The bound S–vacancy pair, with the vacancy on the Ta site, in trigonal ditantalum nitride (Ta2N) in P-31m, No. 162 (S next to 5 Ta and 1 N, host N displaced off the lattice sites, including the vacancy's formation, S taken from H2S with release of H2, removed Ta referred to the pure element) was studied in RPBE on rescaled r2SCAN geometries (remark: not checked against measurements), where its dissolution energy neglecting zero-point vibrations equals 2.62 eV and its solution energy E_sol with r²SCAN ZPE equals 2.56 eV.
Within r2SCAN+rVV10, a surface Ru atom (bonded to 9 Ru, and to C and Hf of the adsorbate; 0.1 Å above the adsorbate-free surface's top heavy atom; one of 2 alike) beside intact adsorbed Hf(MeCp)2Me(OMe) on pristine ruthenium (0001) substrate (coverage 0.63 per nm²) (remark: partly dissociated, with a bond stretched by over 18%; at best metastable, as a reacted form is lower) is found to have a shortest Ru–Ru bond length of 2.62 Å, a longest Ru–Ru bond length of 2.89 Å, a length of the Ru-C bond to the adsorbed species of 2.16 Å and a length of the Ru-Hf bond to the adsorbed species of 2.67 Å.
polar orthorhombic (Pca21) Hf0.5Zr0.5O2 with Al on 3.12% of the cation sites and P on 3.12% of the cation sites (stress-free, one quasi-random Hf15Zr15AlPO64 cell, single domain, axis 1 the long one and 3 along the polarization as counted from fluorite) was studied in HSE06 (remark: not checked against measurements), where its piezoelectric stress constant e33 equals -1.58 C/m2, its piezoelectric stress constant e31 equals -2.38 C/m2, its piezoelectric stress constant e32 equals -1.71 C/m2, its piezoelectric stress constant e15 equals -0.42 C/m2 and its piezoelectric stress constant e24 equals 0.35 C/m2.
The Nb(Hf)–N(i) complex in monoclinic hafnium oxide (charge +1, spin 1/2, about C1 symmetry, nucleus: Hf with 6 O at 2.03 to 2.24 Å and 1 N at 2.21 Å, 2.21 Å from the atom with the most spin) was studied in HSE06 (remark: this charge is never the stable one), where its atomic spin population (Voronoi partitioning) equals 0.002 electrons, its integrated p spin density inside the atomic PAW sphere equals 0.001 electrons and its d-orbital spin population in the atom's PAW sphere equals -0.001 electrons.
Within r2SCAN, a S(O) center in rutile tin dioxide in P42/mnm, No. 136 (net spin 1 μB at charge +1 and 0 μB at charge 0) (remark: one charge is never the lowest (negative U); this method missed its lab check) is found to have a charge-state transition level (+1/0) referenced to the VBM of 0.35 eV and a donor ionization energy (+1/0) of 1.43 eV.
The etch step (*O)Si(CH3)3 + HF(g) + NH3(g) → *OH + NH3(g) + SiF(CH3)3(g) (HF breaking the last Si-O back bond, with NH3 as the proton's relay) on methyl-capped low-cristobalite SiO2(101) with 2.4 trimethylsiloxyl groups and 2.4 OH per nm² (1.63 nm² cell) was studied in transition-state theory on r2SCAN+rVV10 (remark: this method missed its lab check on barriers), where its log10 of the unimolecular rate constant in s⁻¹ at 25 °C, adsorbed state to transition state equals -8.0, its log10 of the unimolecular rate constant in s⁻¹ at 250 °C, adsorbed state to transition state equals 0.7 and its log10 of the unimolecular rate constant in s⁻¹ at 600 °C, adsorbed state to transition state equals 5.4.
Within RPBE//rev-vdW-DF2, the reaction Mo(CH2CHCHCH2)3* + O* → Mo(CH2CHCHCH2)2(CH2CHCCH2)* + OH* on Mo(110) precovered with 9.1 O per nm² (1.75 nm² cell) (remark: the clean surface's cell may differ in width) is found to have a change in apparent activation energy relative to the clean surface, both measured from the gas phase of 3.41 eV.
Within optB88-vdW//rev-vdW-DF2, the reaction CH2OH* → CHOH* + H* on Al/Ru-terminated RuAl(110) (remark: the same calculation in rev-vdW-DF2 missed its lab check) is found to have an E_a from the adsorbed reactant of 0.10 eV.
The band of the symmetric Si-Cl stretch of Cl bonded to Si (one mode per cell) at the reacting site after the step SiCl2(g) → SiCl2* (at neighbouring atoms of two dimers in one row (bare Ge and bare Ge)) on clean Si(001)-2×1 (2.4 nm² cell) was studied in rev-vdW-DF2 (remark: not checked against measurements; the product may have lower forms), where its I_IR per cell (E ⊥ surface) equals 41 km/mol.
Within optB88-vdW//rev-vdW-DF2, the reaction Ir(MeCp)(cod)* → Ir(cod)* + (MeCp)* on Ir(111) precovered with 1.2 (MeCp) per nm² (1.61 nm² cell, cod: 1,5-cyclooctadiene) (remark: the same calculation in rev-vdW-DF2 missed its lab check on clean surfaces' barriers; the path may rise further; only an estimate, as no saddle converged) is found to have an E_a from the adsorbed reactant of 1.45 eV.
Within r2SCAN+rVV10, a 4-atom niobium nucleus on the clean MgO(100) surface (unreacted with the surface) (remark: this method missed its lab check) is found to have an energy change on going from the flat-lying to the heaped or upright form of 1.45 eV.
Ti on Zr's site next to a vacancy of O in monoclinic ZrO2 in P21/c (charge -1, spin 1/2, on the O site with 3 Zr at a mean 2.09 Å, about C1 symmetry, nucleus: O with 2 Zr at 2.03 to 2.05 Å and 1 Ti at 2.06 Å, 2.06 Å from the atom with the most spin) was studied in HSE06, where its isotropic ¹⁷O hyperfine constant A_iso equals 5.06 MHz, its anisotropic ¹⁷O hyperfine coupling constant b (A∥ = a + 2b) equals -1.73 MHz, its C_Q(¹⁷O) equals 0.60 MHz, its quadrupolar asymmetry parameter η_Q equals 0.67, its atomic spin population (Voronoi partitioning) equals 0.009 electrons and its s-projected spin magnetization within the atom's PAW sphere equals -0.001 electrons.
A C atom (in C6H14N; bonded to 3 H and C; one of 4 alike) of the adsorbed product of the step SiH3(NiPr2) → SiH3* + NiPr2* on pristine aluminum (111) substrate (coverage 0.91 per nm²) was studied in r2SCAN ΔSCF on r2SCAN+rVV10 geometries (remark: not checked against measurements; the product may have lower forms), where its vacuum-referenced C 1s binding-energy shift (work function of the adsorbate-free surface added) vs. gas-phase SiH3(NiPr2) (C bonded to 3 H and C) equals -1.63 eV, its ΔBE_initial(C 1s) vs C bonded to 3 H and C in gas-phase SiH3(NiPr2) (adsorbate-free surface WF added) equals 0.07 eV and its core-hole relaxation part of the work-function-corrected ΔE_B(C 1s) w.r.t. C attached to 3 H and C in gas-phase SiH3(NiPr2) (adsorbate-free surface's φ added) equals -1.70 eV.
Within DD-PBE0 + transition-state theory with r2SCAN prefactors, H interstitial in 4:1:1 (In:Ga:Sn) amorphous In-Ga-Sn oxide (155-atom sample no. 6) (remark: a learned potential made the glass; the activation energy is too high, to judge by measurements on In-Ga-Zn oxides) is found to have an activation energy for defect diffusion (charge +1, 100–400 °C) of 1.55 eV and a log10 of the frequency factor D_0 for diffusion in cm²/s, charge +1, 100–400 °C of -0.7.
Within ωB97X-D3(BJ), the gas-phase ligand exchange ScBr3 + BCl3 → ScBr2Cl + BBrCl2 is found to have an internuclear separation of the reacting Sc–Br bond in the first reactant of 2.41 Å, a Sc–Br Mayer bond order in the first reactant (reacting bond) of 1.12, an atomic charge of Sc in the first reactant from Hirshfeld population analysis of 0.59 e, a length of the boron–chlorine bond that reacts in the second reactant of 1.74 Å, a Mayer's bond order for the reacting boron-chlorine bond in the second-listed reactant of 1.33 and a Hirshfeld charge on B in the second reactant of 0.16 e.
Within PBEsol ΔSCF on HSE06 geometries, an O atom (bonded to 1 H at 0.96 Å, 2 Hf at 2.21 to 2.37 Å and 1 Zr at 2.29 Å; bonded to the added H; 4.5 Å into the orthorhombic Hf0.5Zr0.5O2 from the interface) at interstitial H (charge +1; 3.9 Å into the orthorhombic Hf0.5Zr0.5O2 from the interface) in a stack of orthorhombic Hf0.5Zr0.5O2(100) on amorphous SiO2 (remark: atoms' shifts narrowly missed their lab check; one small model of the interface; the alloy is an ordered stand-in) is found to have an O 1s CLS vs. the same atom with the defect absent of 2.37 eV, an initial-state component of the O 1s CLS vs. the same atom in the defect-free cell of 1.64 eV and a final-state term of ΔE_B(O 1s) relative to the same atom in the defect-free model of 0.73 eV.